Computed values

AgCd2InSe4 (silver cadmium indium selenide) in Cm by r2SCAN+D3(BJ)-ATM (remark: doubtful: the gap is so narrow that the bands may be inverted) → m_e* 0.06 m₀